Calculated properties

| compound | symmetry | system | functional | remark | isotropic ⁸⁷Sr hyperfine coupling a [MHz] | axial ⁸⁷Sr hyperfine coupling b (A∥ = a + 2b) [MHz] |
|---|---|---|---|---|---|---|
| monoclinic zirconium oxide | - | Sr–Nb defect pair (Sr_{Zr}–Nb_{Zr}), charge 0, spin 1/2, about C1 symmetry, nucleus: Sr with 7 O at 2.34 to 2.47 Å, part of the defect, 2.38 Å from the atom with the most spin | r2SCAN on HSE06 geometries | this charge is never the stable one; the isotropic part lacks core polarization | -21.2 | -5.30 |
| antiferrodistortive strontium titanium oxide | - | substitutional Ir impurity at the Ti site, charge +2, spin 3/2, about C1 symmetry, nucleus: Sr with 12 O at 2.66 to 2.83 Å, 3.37 Å from the atom with the most spin | r2SCAN on HSE06 geometries | some of the distortion may be the host's own; the isotropic part lacks core polarization | -1.39 | -0.17 |
| monoclinic hafnium dioxide | #14 | H–Sr defect pair (H_{i}–Sr_{Hf}), charge 0, spin 1/2, about C1 symmetry, nucleus: Sr with 7 O at 2.30 to 2.49 Å and 1 H at 2.75 Å, part of the defect, 2.36 Å from the atom with the most spin | hybrid DFT (HSE06) | this charge is never the stable one; the isotropic part lacks core polarization | -18.0 | -5.63 |